the gas-phase reaction [In(NH2)3]2 → 2 In(NH2)3 was studied in a collision-limit estimate on PBE0-D3(BJ) (remark: not checked against measurements), where its log10 of an upper bound on the high-pressure rate constant in s⁻¹ at 200 °C equals -2.1, its log10 of an upper bound on the high-pressure rate constant in s⁻¹ at 300 °C equals 1.6 and its log10 of an upper bound on the high-pressure rate constant in s⁻¹ at 400 °C equals 4.3.